c-indium(III) oxide, In-site Cd (Cd<sub>In</sub>), charge +1, spin 1, on the In site with 6 O at a mean 2.19 Å, about C2 symmetry, nucleus: In with 6 O at 2.15 to 2.27 Å, 2.27 Å from the atom with the most spin, mean of 2 alike by DD-PBE0 on HSE06 geometries (remark: a lower, rearranged state exists; the isotropic part lacks core polarization) → A<sub>iso</sub>(¹¹⁵In) -39.5 MHz, axial hyperfine parameter b for indium-115 (with A∥ = a + 2b) -0.70 MHz
indium phosphide (InP), In-site Au (Au<sub>In</sub>), charge +1, spin 3/2, about Td symmetry, nucleus: In with 4 P at 2.56 Å, 7.22 Å from the atom with the most spin, mean of 12 alike by r2SCAN on HSE06 geometries (remark: the ground state is unsure; the isotropic part lacks core polarization; in a test radical the isotropic part was over 25% off the all-electron value) → A<sub>iso</sub>(¹¹⁵In) -6.00 MHz, axial hyperfine parameter b for indium-115 (with A∥ = a + 2b) -0.16 MHz